Calculated properties

DFT (r2SCAN) gives Cd2Sn2AsP2Sb [C2] a lowest Γ-point phonon frequency excluding acoustic modes (imaginary reported as negative) of 47.99 cm⁻¹.